{"compound": "InGaZnO4 (amorphous)", "system": "Ga atom (bonded to 4 O; 3.28 Å from the defect) at an O vacancy holding one H (charge -1; as H on metal; the missing O was bonded to 3 In and 1 Ga; nearest metals Ga at 1.5 Å, Zn at 1.9 Å, Ga at 2.2 Å, Zn at 3.2 Å and Ga at 3.3 Å)", "method": "HSE06 on r²SCAN geometries", "remark": "such values missed their lab check; a learned potential made the glass; metals trap two of the electrons, and in HSE06 such forms are almost never as stable as charge +1", "⁷¹Ga quadrupole coupling C_Q (eQV_zz/h) [MHz]": 11.9}
{"compound": "gallium zinc oxide (amorphous, 1 Ga per 1 Zn)", "system": "O atom (bonded to 1 Ga and 3 Zn; 3.11 Å from the defect) at interstitial H (charge -1; as a hydroxyl; nearest metals Ga at 2.4 Å, Zn at 2.4 Å, Zn at 2.7 Å, Zn at 3.1 Å and Zn at 3.2 Å)", "method": "r2SCAN", "remark": "not checked against measurements; a learned potential made the glass; metals trap two of the electrons, and in HSE06 such forms are almost never as stable as charge +1; includes a lasting rearrangement of the glass; without the cell's charged background, about 0.2 eV higher per unit of positive charge; with the core hole its sign may differ", "initial-state O 1s core-level binding energy shift relative to the O average in the defect-free film [eV]": 0.29, "O 1s BE shift (initial state only, same atom, defective minus pristine) [eV]": 0.01}
{"compound": "ScPtSi", "space_group": "Pnma, No. 62", "system": "r2SCAN structure, axes b < a < c", "method": "LAK + Boltzmann transport with a constant relaxation time", "remark": "the same calculation in r2SCAN missed its lab check on Hall coefficients for a constant mean free path; so anisotropic that a polycrystal's value can lie far from the mean", "ordinary Hall coefficient R_0 at 295 K in a weak field parallel to a (negative for electron-like carriers) [×10⁻¹⁰ m³/C]": 5.74, "low-field Hall coefficient R_0 for H ∥ b at T = 295 K [×10⁻¹⁰ m³/C]": 1.53, "ordinary Hall coefficient R_0 in the low-field limit (T = 295 K, H ∥ c, negative for electrons) [×10⁻¹⁰ m³/C]": 2.74, "direction-averaged initial slope dρ_H/dB of the ordinary Hall resistivity at 295 K (negative if electron-like) [×10⁻¹⁰ m³/C]": 3.34}
{"compound": "an isolated pair of neutral Rb and I atoms", "system": "lowest electronic state found, spin-unrestricted", "method": "scalar-relativistic r²SCAN", "⟨S²⟩ at 2.2 Å": 0.00, "⟨S²⟩ at 2.4 Å": 0.00, "⟨S²⟩ at 2.6 Å": 0.00}
{"compound": "gas-phase reaction TeEt2 + H2O → TeEt(OH) + C2H6", "method": "transition-state theory on ωB97M-V//PBE0-D3(BJ)", "remark": "not checked against measurements; the barrier from the reactants' complex may be much higher", "log10 of the rate per molecule in s⁻¹ at a co-reactant partial pressure of 100 Pa and 200 °C": -26.6, "log10 of the rate per molecule in s⁻¹ at a co-reactant partial pressure of 100 Pa and 300 °C": -21.5, "log10 of the rate per molecule in s⁻¹ at a co-reactant partial pressure of 100 Pa and 400 °C": -17.8}
{"compound": "amorphous In-Ga-Zn-O (In:Ga:Zn = 2:1:2)", "system": "O atom (bonded to 1 In, 1 Ga and 1 Zn; 3.25 Å from the defect) at interstitial H (charge +1; as a hydroxyl; nearest metals In at 2.6 Å, Zn at 2.7 Å, In at 2.7 Å, In at 2.7 Å and In at 2.8 Å)", "method": "r2SCAN", "remark": "such values missed their lab check; a learned potential made the glass", "C_Q(¹⁷O) [MHz]": -3.33, "η_Q": 0.53}
{"compound": "B-Ta2O5", "space_group": "C2/c", "system": "As on Ta's site", "method": "DD-RSH-CAM", "lowest charge state that is stable [e]": -2}
{"compound": "Mo5Si3 (pentamolybdenum trisilicide)", "space_group": "I4/mcm, No. 140", "system": "silicon vacancy defect, site of multiplicity 4 and symmetry 422", "method": "RPBE + dilute-defect thermodynamics", "remark": "the same calculation in r2SCAN missed its lab check on diffusion in compounds", "apparent defect formation energy at 300 °C, stoichiometric composition [eV]": 1.32, "Arrhenius formation energy at 300 °C in Mo-rich material (0.2 at.% excess Mo) [eV]": 0.69, "Arrhenius formation energy at 300 °C in Si-rich material (0.2 at.% excess Si) [eV]": 2.31}
{"compound": "Si32C16O48H32 supercell representing OSG (SiCOH) with one CH2 bridge per three oxygen bridges", "system": "reaction Si-O + NH3 → Si-NH2 + H-O of one molecule with one Si-O bond, at the bond with the lowest transition state found", "method": "r²SCAN+rVV10", "remark": "barely checked against measurements; the glass is a bond-switching model; probably about 0.2 eV too low, to judge by coupled cluster on molecules", "transition-state energy above the molecule's lowest state beside the bond [eV]": 1.40}
{"compound": "the aqueous cleavage of the Si-O bond of Si(OSiH3)2(OH)-OSiH3 (a cluster model of SiO2) by HF", "system": "3 further explicit waters, etchant at 1 mol/L, associative path", "method": "PBE0-D3(BJ)/SMD//B3LYP-D4", "remark": "this method missed its lab check; in ωB97M-V/SMD it lies below a neighboring minimum, so is no barrier from that side", "ΔG(separated reactants → TS2) at 25 °C (H transfer) [kJ/mol]": 46.8, "free energy of the third transition state (Si-O bond breaking) with respect to the isolated reactants at 25 °C [kJ/mol]": 49.7}
{"compound": "phenol adsorbed on α-cristobalite SiO2(101) with 4.9 single silanols per nm²", "system": "coverage 0.61 per nm², intact", "method": "RPBE-D3//r²SCAN+rVV10", "remark": "the same calculation in r2SCAN+rVV10 missed its lab check", "adsorption energy, negative when adsorption is favourable [eV]": -0.78}
{"compound": "Al (aluminum)", "space_group": "Fm-3m, No. 225", "system": "defect pair of titanium and off-center fluorine, each replacing one aluminum atom,, 108-site supercell, 3.61 Å apart, on lattice sites 4.88 Å apart, sharing 2 host neighbours, F beside 3 Al", "method": "RPBE on rescaled r²SCAN geometries", "remark": "the same calculation in r2SCAN missed its lab check on indium's pairs in Cu and Ag; takes r2SCAN's k-mesh correction, which is too large for this functional; may include binding to the vacancy beside F; the interaction reaches far, so further shells and periodic images may matter; may not be converged with the k-mesh", "binding energy E_b (positive values indicate an attractive interaction) [eV]": 0.081}
{"compound": "hydroxylated monoclinic HfO2(-111), with 2.3 terminal OH and 2.3 bridging OH per nm²", "system": "band of the bend of OH bonded to Hf (one mode per cell) at the reacting site after the step (O)2HfCl2* + H2O → (O)2HfCl(OH)* + HCl (earlier: HfCl4 binds at O-H and loses Cl as HCl, then the grafted group loses Cl as HCl to another O-H), 1.3 nm² cell", "method": "r²SCAN+rVV10", "remark": "not checked against measurements; the product may have lower forms", "infrared band strength per cell for out-of-plane polarisation [km/mol]": 17}
{"compound": "the gas-phase reaction Te(OEt)2 + H2O → Te(OH)(OEt) + EtOH", "method": "transition-state theory on PBE0-D3(BJ)", "remark": "not checked against measurements; the barrier from the reactants' complex may be much higher", "log10 of the rate per molecule in s⁻¹ at a co-reactant partial pressure of 100 Pa and 200 °C": -3.3, "log10 of the rate per molecule in s⁻¹ at a co-reactant partial pressure of 100 Pa and 300 °C": -2.3, "log10 of the rate per molecule in s⁻¹ at a co-reactant partial pressure of 100 Pa and 400 °C": -1.6}
{"compound": "an O vacancy with added NH near the interface of Si4O5N2 on Si(001)", "system": "0.3 Å into the amorphous Si4O5N2 from interface 1", "method": "HSE06", "remark": "one site in one model; shallow levels aren't counted", "Fermi-level-independent charge state within the band gap of Si [e]": 0.00}
{"compound": "indium zinc oxide (amorphous, 1 In per 1 Zn)", "system": "O atom (bonded to 4 In; 2.64 Å from the defect) at an O vacancy holding two H (charge 0; as two H on metals; the missing O was bonded to 3 In and 1 Zn; nearest metals Zn at 1.9 Å, In at 2.1 Å, In at 2.2 Å, In at 2.7 Å and Zn at 3.2 Å)", "method": "LAK on r²SCAN geometries", "remark": "such values missed their lab check; a learned potential made the glass; the sign means little, as η is near 1", "C_Q(¹⁷O) [MHz]": 1.31}